formula, symmetry, system, theory, result
orthorhombic Au1 La1 Si1 Zn2, "Imm2, orthorhombic", uniaxial [100] strain of -2.4%, r2SCAN, cell parameter a 4.163 Å; unit-cell edge length b 4.292 Å; c-axis length 10.72 Å; density 8.574 g/cc; average nearest-neighbor distance ⟨d_NN⟩ 2.637 Å; minimum distance from Au to its nearest neighbors 2.544 Å
rhombohedral Sn4 Ti6 Zr1, "R-3m, rhombohedral", +1% (0001) biaxial strain, r2SCAN, cell parameter a 5.762 Å; c-axis length 22.45 Å; density 6.583 g/cc; average nearest-neighbor distance ⟨d_NN⟩ 2.826 Å; minimum distance from Ti to its nearest neighbors 2.804 Å; longest Ti bond length in the first coordination shell 3.147 Å